Calculated properties

When gas-phase ligand exchange between PtF$_6$ and BH$_3$ to form PtHF$_5$ and BH$_2$F is calculated with ωB97X-D3(BJ) (remark: a species has a lower, rearranged form), the length of the newly formed Pt–H bond in the first product is 1.54 Å, the BO_Mayer(Pt–H) of the new bond in product 1 is 0.87 and the Hirshfeld charge of Pt in the first product is 0.90 e.